Computed values

r²SCAN predicts that MgCdHgSe3 [Cm] has a hole conductivity effective mass (directional harmonic mean) of 0.279 m₀, a G$_{VRH}$ of 15.49 GPa, an E$_{VRH}$ of 42.16 GPa, a Poisson's ratio (Voigt–Reuss–Hill average) of 0.361 and an aggregate compressional wave velocity V$_P$ of 3.552 km/s.
r²SCAN predicts that ZnLaMg [P$\bar{6}$2m, no. 189] has a compression modulus of 45 GPa.
LDA gives InZnCsCl$_6$ [P312, no. 149] (remark: doubtful: it includes the strain energy of another functional's geometry) a formation enthalpy of -1.49 eV per atom.
HSE06 predicts that HfK$_2$F$_4$BrCl [Cm, no. 8] (at 1.5 GPa) has a computed minimum direct band gap of 6.690 eV.
r²SCAN predicts that ordered CuIn$_{0.5}$Ga$_{0.5}$Te$_2$ [I$\bar{4}$2m, no. 121] has a lowest zone-centre optic mode frequency (negative when imaginary) of 51.49 cm-1, a direction-averaged lattice contribution to the thermal conductivity at 300 K of 8.667 W/m-K, a lattice contribution to the c-axis thermal conductivity at 300 K of 7.803 W/m-K and an isotopically pure lattice thermal conductivity κ$_{pure}$ at 300 K, averaged over x, y and z of 8.809 W/m-K.
PBEsol gives ZrSc$_2$SrO$_6$ [P$\bar{3}$m1, no. 164] a static relative permittivity of 20.2.
PBEsol gives Mo$_3$TiN$_4$ [P$\bar{6}$m2, no. 187] a unit-cell edge length a of 2.827 Å, a cell parameter along the c axis of 11.22 Å, a volumetric mass density of 8.371 g/cm3 and a mean NN distance of 2.130 Å.
PBEsol gives GaInScN$_3$ [P3m1, no. 156] a Debye temperature derived from elastic moduli of 585.0 K.
PET-OMat-S (machine-learned potential) predicts that Hg$_3$BeS$_4$ [P$\bar{4}$3m, no. 215] has a Poisson's ratio (Voigt–Reuss–Hill average) of 0.323, an aggregate compressional wave velocity V$_P$ of 3.643 km/s, a shear sound speed (polycrystalline) of 1.863 km/s and a Debye temperature derived from elastic moduli of 218.1 K.
PBEsol predicts that InHf$_2$N [P6$_3$/mmc, no. 194] has a compression modulus of 157 GPa.
HSE06 gives AlGa$_3$Ba [I4mm, no. 107] (remark: doubtful: it includes the strain energy of another functional's geometry) a formation enthalpy of -0.44 eV per atom.
SOGGA11 gives Bi$_2$O$_2$S [P$\bar{3}$m1, no. 164] (+2% biaxial strain in the (0001) plane, other dimensions held) (remark: without LO-TO splitting) a highest phonon wavenumber at q = 0 (without LO–TO splitting) of 370 cm-1.
PBEsol predicts that GaAgSi$_5$ [P4/mmm, no. 123] has a formation enthalpy of 0.37 eV per atom.
PBEsol gives AlGaMgSeS$_2$Te [P1, no. 1] (+1.6% biaxial strain in the (001) plane) a static relative permittivity of 9.4.
HSE06 predicts that Zn$_3$AuAg$_2$ [R$\bar{3}$m, no. 166] (remark: doubtful: it includes the strain energy of another functional's geometry) has a formation enthalpy of -0.11 eV per atom.
LAK gives Y$_3$MgC [Pm$\bar{3}$m, no. 221] a computed energy band gap of 0.00 eV.